First-principles data

In the lab, Ca3Ga2P4 (C2/c) shows a density of 3.174 g/cm³ (monoclinic, single crystal, 200 K, X-ray density). With r2SCAN+rVV10, we obtain for Ca3Ga2P4 (space group C2/c) a calculated density of 3.21 g/cm3, a decomposition energy (negative if stable) of -2 meV per atom and an E_coh of 4.04 eV/atom.
Calculations on LiCeF₅ (space group I4₁/a) with r2SCAN+rVV10 yield a calculated density of 4.62 g/cm3, a decomposition energy (negative if stable) of -14 meV per atom and an E_coh of 5.28 eV/atom.
With r2SCAN, we obtain for Rb₃AuSi₄ (space group Pmmn) a calculated density of 3.67 g/cm3, a decomposition energy (negative if stable) of -38 meV per atom and an E_coh of 3.25 eV/atom.
In experiments on Zr2Pd (amorphous), the density is 7.85 g/cm³ (melt-spun metallic glass, nominal composition). With r2SCAN, we obtain for Zr₂Pd (space group Cmcm) a calculated density of 8.01 g/cm3, a decomposition energy (negative if stable) of 106 meV per atom, an E_coh of 5.54 eV/atom and a density of states at the Fermi energy of 1.00 per eV per atom.
With r2SCAN, we obtain for Sc3GaS6 (space group R3) a calculated density of 3.22 g/cm3, a decomposition energy (negative if stable) of 103 meV per atom and an E_coh of 5.01 eV/atom.
With r2SCAN, we obtain for Ni₂NbGa (space group P6₃/mmc) a calculated density of 8.70 g/cm3, a decomposition energy (negative if stable) of -17 meV per atom, an E_coh of 5.04 eV/atom and a density of states at the Fermi energy of 0.59 per eV per atom.
Calculations on CsTbZnO₃ (space group Cmcm) with r2SCAN yield a calculated density of 6.15 g/cm3 and a decomposition energy (negative if stable) of 23 meV per atom.
With r2SCAN+U, we obtain for Mg2Ru3O8 (space group C2/m) a calculated density of 5.35 g/cm3 and a decomposition energy (negative if stable) of 97 meV per atom.